Crystal; System; Functional; Remark; Result
a shorted capacitor of wurtzite Ga0.67Sc0.33N (0001) between Hf-ended HfN(111) electrodes; 8 cation planes thick, ordered alloy with zigzag chains of the rarer cation, rock-salt HfN strained to fit the film, single domain; LDA on r²SCAN+rVV10 geometries; "not checked against measurements; an interface reacted; sensitive to the k-mesh"; Ez in the film (+z along the out-of-plane polarization) -1.4 MV/cm
bond scission NiCl2* → NiCl* + Cl* on the δ-Ni2Si(100) slab (b < a < c) terminated in Ni and precovered with 22.9 Ni per nm²; 1.05 nm² cell; RPBE//rev-vdW-DF2; "a bond is so stretched that an adsorbate may be little more than its pieces; an adsorbed state may be short-lived; it may split as it lands; no saddle was found on the path"; maximum energy along the proposed reaction path, relative to the adsorbed reactant 0.00 eV